DFT results

Task: estimate the DFT (PBEsol) result for Nb2Cu (I4/mcm).
Answer: density of states within about 0.2 eV of the Fermi level 0.878 states/eV per atom

Task: estimate the LMBJ result for Na<sub>2</sub>RhF<sub>6</sub> (P-31m).
Answer: largest spin moment on one atom 2.004 μB

Task: estimate the r2SCAN meta-GGA result for Pt<sub>3</sub>Ir<sub>2</sub>Co (Cmmm).
Answer: theoretical band gap 0.00 eV

Task: estimate the DFT (PBEsol) result for a Cd-on-Y substitution (Cd<sub>Y</sub>) in 2H-YCuO<sub>2</sub> (1 of 8 replaced).
Answer: net spin moment of the cell 1 μB and largest spin moment on one atom 0.086 μB

Q: What does DFT (PBEsol) give for a CaRhN(110) slab (P4/mmm) (film thickness 12.6 Å)?
A: The density of states within about 0.2 eV of the Fermi level is 0.407 states/eV per atom.

Q: What does r2SCAN meta-GGA give for the (100) surface of Al2PAs (Pca21) (10.2 Å film)?
A: The ionization potential is 5.82 eV.

Task: estimate the r2SCAN meta-GGA result for a CuMoO<sub>4</sub>(110) slab (Cmcm) (film thickness 14.4 Å).
Answer: electron affinity 5.15 eV

Q: What does r2SCAN meta-GGA give for a neutral Ca vacancy (V<sub>Ca</sub>) (site 1 of 2) in Ca<sub>8</sub>As<sub>5</sub>S (I-4) (28-atom host supercell, chemical potentials taken from the elemental phases) (remark: doubtful: a reported test of magnetic order or of stability may not show what is said of it)?
A: The formation energy is 3.03 eV.

Q: What does SevenNet-l3i5 (machine-learned potential) give for a neutral Sn-on-In antisite (site 3 of 4) in In9SnBi2 (P4/mmm) (24-atom cell, from the pure elements) (remark: doubtful: it relaxed to a cell whose proportions differ from the given one's by over 8%)?
A: The formation energy is 0.02 eV.

Q: What does OFR2 give for PdGaAl (I4mm)?
A: The density of states within about 0.2 eV of the Fermi level is 0.235 states/eV per atom and the mean Fermi velocity is 10.17 10⁵ m/s.

Task: estimate the DFT (PBEsol) result for a MgTaRu<sub>2</sub>(110) slab (Fm-3m) (film thickness 8.8 Å).
Answer: theoretical band gap 0.00 eV

Q: What does r2SCAN meta-GGA give for a neutral N-on-P antisite (site 1 of 2) in Al6N3P2As (Pm) (24-atom cell)?
A: The mean outward shift of the defect site's first shell of neighbours is -0.200 Å and the largest shift of a host atom is 0.347 Å.

Task: estimate the r2SCAN+SOC result for ordered ZrSi<sub>1.25</sub>Ge<sub>0.75</sub> (Cm).
Answer: volume 17.3 Å³/atom

Q: What does TM give for a Sn-on-Al substitution (Sn<sub>Al</sub>) (site 2 of 3) in MoAl<sub>5</sub> (P6<sub>3</sub>22) (1 of 30 replaced) (remark: doubtful: it includes the strain energy of another functional's geometry)?
A: The substitution energy is 0.76 eV.

Q: What does r2SCAN+SOC give for the (001) surface of TaRu2 (I41/amd) (12.0 Å film) (remark: doubtful: it includes the strain energy of another functional's geometry)?
A: The surface energy is 2.89 J/m2.

Task: estimate the HISS result for a (100) thin film of W<sub>2</sub>RuNi (thickness ≈ 8 Å, indexed as {110} in the underlying tetragonal cell).
Answer: theoretical band gap 0.00 eV